DFT results

hydroxyl-covered α-Al2O3(1-102) bearing 4.1 bridging and 4.1 terminal OH per nm², Hf atom (in Cl3Hf; bonded to 3 Cl, and to 3 O of the surface) of the adsorbed product of the step O-H* + HfCl4 → O-HfCl3* + HCl, coverage 0.82 per nm² / r²SCAN+rVV10 (remark: the product may have lower forms) / shortest Hf-Cl bond distance: 2.36 Å / longest Hf–Cl bond: 2.53 Å / smallest r(Hf–O) to a substrate atom: 2.06 Å / Hf-O bond length to surface (max): 2.16 Å / vertical offset Δz from the highest non-H atom of the pre-adsorption surface: 0.6 Å